Simulation summary

HSE06 gives Zr(Sc) (14-fold site) in Ge3 Sc5 (Fmmm) (1 in 20) a substitutional energy of 0.43 eV.